Simulation summary

With DFT (r2SCAN), we obtain for Mg2GeSe4 [Pnma] a net magnetization of 0.00 Bohr magnetons per atom.
Calculations on enargite-type copper(I) tetrathiophosphate with hybrid DFT (HSE06) yield a calculated band-gap energy of 2.24 eV.
With r²SCAN, of the electrons alone, at long wavelengths, we obtain for YTiNbO6 (yttrium titanium niobium oxide) [P21/m] a refractive index of 2.312 and a n_max − n_min of 0.190.
Calculations on BaAu2 [P6/mmm] with isotropic Eliashberg theory in PBEsol yield a T_c (isotropic Migdal–Eliashberg) of 0.0 K.